vanadium dioxide(11-2) surface (space group C2/c, monoclinic), on: cation
functional: r²SCAN+U
adsorption energy ΔE_ads of O bound to a surface metal or metalloid ion: 1.00 eV

Co3 Cu1 Li4 Na1 O12 Si3(010) surface (space group Pc, monoclinic), on: cation
functional: r²SCAN+U
adsorption energy ΔE_ads of O bound to a surface metal or metalloid ion: 2.08 eV